According to RPBE//r2SCAN+rVV10, RuO4 adsorbed on 1 ML H(fcc)/Ru(0001) (1.01 nm² surface unit cell) (remark: not checked against measurements; a lower, reacted state exists; includes a rearrangement of the surface) has an adsorption energy for molecular (undissociated) adsorption, negative if favourable of 0.53 eV.
According to optB88-vdW//r2SCAN+rVV10, GaCl3 adsorbed on amorphous HfO2 with 6.7 OH per nm² (1.19 nm² cell) (remark: not checked against measurements; includes a surface proton's move; one patch of a glass that a learned potential made) has an adsorption energy for molecular (undissociated) adsorption, negative if favourable of -2.19 eV.